Ca3Ge2P4 in P2_1/c, vacancy on the phosphorus sublattice (V_P), Wyckoff site 4e at 0.0, 0.56, 0.75, growth conditions giving the lowest defect formation energy | r²SCAN with HSE06 band edges (remark: further charges may be stable) | formation energy with Fermi level in mid gap: 0.97 eV